GGA-PBEsol gives Co7Ni2Cu (P3m1) (at 4 GPa) a magnetic moment of 1.21 μB/atom.

PET-OMat-S (machine-learned potential) gives CrMgO6PbZn (R3, #146) (remark: doubtful: this method may have relaxed the cell to another structure than the given one) a mean atomic volume of 11.4 Å^3/atom.

r²SCAN gives Ca3Cu3Ga6SiSn2 (C2, #5) (at 9 GPa) a mean atomic volume of 17.6 Å^3/atom.

WC gives epsilon-Cu3Sn (Pmmn, #59) (+1.2% uniaxial strain along [010]) a N(E) within ~0.2 eV of EF of 0.261 states/eV per atom.

HSE06 gives CdGa4Sb4Se (R3m) a mean atomic volume of 28.9 Å^3/atom.

GAM gives Cu2LaO4 (I41/a, #88) a magnetic moment of 0.12 μB/atom.

r²SCAN gives KNaAl2Ge2 (P4mm) (at 4 GPa) a computed band gap of 0.00 eV.

r²SCAN-L predicts that Cu3Ni2Pd2Ti (P4mm, #99) (remark: doubtful: it includes the strain energy of another functional's geometry) has a formation energy of -0.24 eV atom⁻¹.